DFT results

We ran r2SCAN on Fe3C [P6322] and found that its mass density is 7.33 g/cm³, its formation energy with respect to competing phases is 149 meV per atom, its atomization energy per atom is 5.25 eV atom⁻¹ and its density of states at the Fermi level is 0.57 per eV per atom. When Fe3C (Pnma) is measured, the density is 7.69 g/cm³ (X-ray). We ran r2SCAN on Cu2CdSiTe2S2 [Fmm2, no. 42] and found that its shear modulus G is 25 GPa and its Young's modulus is 66 GPa. When Sn [Fm-3m] is calculated with r²SCAN+rVV10, the formation energy is 0.19 eV atom⁻¹. Experiment gives Sn (grey, Fd-3m) a formation enthalpy of -2.1 kJ/mol, or -0.0218 eV/atom (relative to white Sn). When monoclinic double perovskite strontium yttrium niobate is calculated with r²SCAN+rVV10, the bulk modulus K is 151 GPa. When ScTi [Pbcm, no. 57] is calculated with r2SCAN, the bulk modulus K is 67 GPa. When Sc2NiAs [P21/m, no. 11] is calculated with PBEsol, the bulk modulus K is 108 GPa. When ScMoGe [Pnma, no. 62] is calculated with r2SCAN, the shear modulus G is 85 GPa and the Young's modulus is 213 GPa. When Nb3Al2C [P4132] is calculated with r2SCAN, the 300 K resistivity of 8-nm-wide square nanowires from r2SCAN, corrected for spin-orbit interaction where applicable is 121.9 μΩ·cm, the Drude scattering time τ at 300 K is 15.6 fs, the ρph(77 K) from Ziman's formula (r2SCAN, with any SOC correction) is 7.54 μΩ·cm, the intraband plasma energy at the r2SCAN level is 2.09 eV, the temperature coefficient of the phonon-limited resistivity at 300 K (r2SCAN, with any spin-orbit correction) is 0.399 % per K and the maximum-to-minimum directional resistivity ratio from r2SCAN with any spin-orbit coupling correction is 1.00. We ran r2SCAN on SrIn2As2 [R-3m, no. 166] and found that its formation energy is -0.80 eV atom⁻¹. We ran r2SCAN on IrTaO4 [I41md, no. 109] and found that its κph,a (300 K, r2SCAN BTE) is 14.42 W/(m K), its κph(300 K) parallel to b from the Peierls–Boltzmann equation at the r²SCAN level is 14.42 W/(m K), its c-axis lattice thermal conductivity at 300 K from the Boltzmann transport equation with r2SCAN is 12.73 W/(m K), its phonon mean free path at 50% cumulative lattice thermal conductivity at 300 K (BTE, r2SCAN) is 85.5 nm, its isotropic average of the lattice thermal conductivity tensor at 300 K without isotopic disorder (phonon Boltzmann equation, r2SCAN meta-GGA) is 13.88 W/(m K) and its r2SCAN BTE 4ph share of heat-carrying phonon scattering at T = 300 K is 4.6 %. We ran r²SCAN+D4 on SiTeS [P21/c, no. 14] and found that its κph,a (300 K, r2SCAN BTE) is 0.93 W/(m K), its κph(300 K) parallel to b from the Peierls–Boltzmann equation at the r²SCAN level is 1.64 W/(m K), its c-axis lattice thermal conductivity at 300 K from the Boltzmann transport equation with r2SCAN is 3.12 W/(m K), its r2SCAN BTE 4ph share of heat-carrying phonon scattering at T = 300 K is 16.8 %, its phonon mean free path at 50% cumulative lattice thermal conductivity at 300 K (BTE, r2SCAN) is 21.0 nm and its isotropic average of the lattice thermal conductivity tensor at 300 K without isotopic disorder (phonon Boltzmann equation, r2SCAN meta-GGA) is 1.86 W/(m K). When a (11-1)-oriented surface of Bi3O5 [C2/m, no. 12] is calculated with r2SCAN, the surface energy is 0.36 J/m².